First-principles data

## LiCuV3O7 [P2_1/m]
PBE+U results
total magnetic moment per atom: 0.25 μB/atom

## CoTi [Pm-3m]
r2SCAN+rVV10 results
total magnetic moment per atom: 0.45 μB/atom

## Cr2OSe [P-4m2]
PBE results
remark: not the ground state
total magnetic moment per atom: 1.45 μB/atom

## ZrNiSi2 [P4/mmm], same cell size and shape as TiNiSi2
PBE results
total magnetic moment per atom: 0.00 μB/atom